DFT results

a-InGaZnO4, In atom (bonded to 5 O and 1 H; to 5 O without the defect; 2.39 Å from the defect) at an O vacancy holding two H (charge +2; as one H on metal and a hydroxyl; the missing O was bonded to 1 In, 1 Ga and 1 Zn; nearest metals Ga at 1.8 Å, In at 2.4 Å, Zn at 2.5 Å, Zn at 3.0 Å and Ga at 3.6 Å); r2SCAN (remark: not checked against measurements; a learned potential made the glass; without the cell's charged background, about 0.2 eV higher per unit of positive charge; with the core hole its sign may differ); In 1s binding energy shift in the initial-state approximation, relative to the In mean in the pristine film 0.92 eV; initial-state In 1s core-level shift (CLS) from the same atom's binding energy in the pristine structure 0.54 eV
amorphous In-Ga-Zn oxide (In:Ga:Zn = 2:1:2), In atom (bonded to 5 O; to 6 O without the defect; 3.13 Å from the defect) at an O vacancy (charge +2; the missing O was bonded to 2 Ga and 1 Zn; nearest metals Zn at 2.1 Å, Ga at 2.3 Å, Ga at 2.8 Å, Zn at 3.1 Å and In at 3.1 Å); r2SCAN (remark: not checked against measurements; a learned potential made the glass; without the cell's charged background, about 0.2 eV higher per unit of positive charge; with the core hole its sign may differ); In 1s binding energy shift in the initial-state approximation, relative to the In mean in the pristine film 0.08 eV; initial-state In 1s core-level shift (CLS) from the same atom's binding energy in the pristine structure 0.01 eV
a-In–Ga–Zn–O with cation ratio In:Ga:Zn = 10:1:1, In atom (bonded to 5 O; 3.55 Å from the defect) at interstitial H (charge -1; as a hydroxyl; nearest metals Zn at 2.5 Å, In at 2.6 Å, In at 2.7 Å, In at 3.4 Å and In at 3.6 Å); r2SCAN (remark: not checked against measurements; a learned potential made the glass; it may ionize in a larger cell; metals trap two of the electrons, and in HSE06 such forms are almost never as stable as charge +1; includes a lasting rearrangement of the glass; without the cell's charged background, about 0.2 eV higher per unit of positive charge; with the core hole its sign may differ); In 1s binding energy shift in the initial-state approximation, relative to the In mean in the pristine film 0.01 eV; initial-state In 1s core-level shift (CLS) from the same atom's binding energy in the pristine structure -0.06 eV